With PBE, we obtain for MnFe2Co (P-6m2) (remark: doubtful) a density of states within about 0.4 eV of the Fermi level of 1.292 states/eV per atom, a spin polarisation near the Fermi level of -6.05 % and a largest spin moment on one atom of 1.391 μB.

With PBEsol, we obtain for cubic AlCNi₃ (Pm3̄m) a density of states within about 0.4 eV of the Fermi level of 0.456 states/eV per atom.

Calculations on rhombohedral CoPd₂Ni₂ (R3m) with PBEsol yield a density of states within about 0.4 eV of the Fermi level of 1.329 states/eV per atom, a spin polarisation near the Fermi level of -60.69 % and a largest spin moment on one atom of 1.830 μB.

With PBEsol, we obtain for NbCoPtAl (Pmmm) (remark: doubtful: the average over energy may be far from the value at the Fermi level itself, and can even change the other way) a density of states within about 0.4 eV of the Fermi level of 1.037 states/eV per atom.

With PBEsol, we obtain for tetragonal CoNiSi₄ (P4/mmm) a density of states within about 0.4 eV of the Fermi level of 0.188 states/eV per atom.

Calculations on V3Mn3SnPb (P-6m2) (1 + 1 superlattice) with PW91 yield a density of states within about 0.4 eV of the Fermi level of 0.856 states/eV per atom, a spin polarisation near the Fermi level of 19.71 % and a largest spin moment on one atom of 1.313 μB.

With LDA, we obtain for hexagonal PdPtAu₂ (P6̄m2) ((2,2) superlattice) a density of states within about 0.4 eV of the Fermi level of 0.635 states/eV per atom.

With LDA, we obtain for cubic Sn (tin) (Fm3̄m) (remark: doubtful) a density of states within about 0.4 eV of the Fermi level of 0.543 states/eV per atom.

Calculations on TiS (Cmcm) with LDA (remark: doubtful: the average over energy may be far from the value at the Fermi level itself, and can even change the other way) yield a density of states within about 0.4 eV of the Fermi level of 0.561 states/eV per atom.

With LDA, we obtain for trigonal Ti₂MoWC₂ (P3m1) ((2,2) superlattice) a density of states within about 0.4 eV of the Fermi level of 0.547 states/eV per atom.

With WC, we obtain for orthorhombic TiVSiGe (Pmmm) ((2,2) superlattice) a density of states within about 0.4 eV of the Fermi level of 0.655 states/eV per atom.

With PBE, we obtain for monoclinic CoNiGeSi (Pm) ((1,1) superlattice) a density of states within about 0.4 eV of the Fermi level of 0.427 states/eV per atom.